[SCAN] MoTa2 (Fmmm, #69): density of states within about 0.2 eV of the Fermi energy = 0.879 states/eV per atom, average band velocity magnitude at E_F = 5.691 10⁵ m/s
[GGA-PBEsol] RhCo (P63/mmc), (10-10) surface, 4.5 Å film: density of states within about 0.2 eV of the Fermi energy = 1.332 states/eV per atom, spin polarisation near the Fermi level = -28.93 %, maximum site-projected spin moment = 1.861 μ_B